Computed values

PET-OMat-S+D3(BJ) (machine-learned potential) gives a free-standing 2D crystal of InGa5Te6 (Cm) (1 layer) a formation energy per atom of -0.23 eV/atom.
PBEsol predicts that a (010)-oriented surface of Ti2SiGe (P-6m2) (7.0 Å film) has an E_vac − E_F of 3.47 eV.